Q: What does phonons alone in r2SCAN, at 300 K give for K2YO2 in P-3m1?
A: The electron MFP at 300 K from r²SCAN is 133.8 nm.

Q: What does r2SCAN, for the best-conducting or the mean polarisation give for Mg4Ag3 in I4/mmm?
A: The energy of the first plasmon for the polarisation of highest conductivity or averaged over polarisations is 8.85 eV.

Task: estimate the r2SCAN result for alpha-ZrSi.
Answer: e-ph-limited resistivity at 300 K, minimised over current direction 19.03 uOhm cm

Q: What does r2SCAN, without spin-orbit coupling, over all directions give for anatase HfO$_{2}$ in I4$_{1}$/amd?
A: The effective mass of electrons is 0.65 m_e.